Simulation summary

- clean Ru(0001), band of the symmetric stretch of H bonded to B and Ru (the higher in wavenumber of 2 such; one mode per cell) at the reacting site after the step BH3 → BH2* + H*, 1.0 nm² supercell: rev-vdW-DF2 (remark: not checked against measurements; the product may have lower forms) out-of-plane IR intensity per cell 0.0 km/mol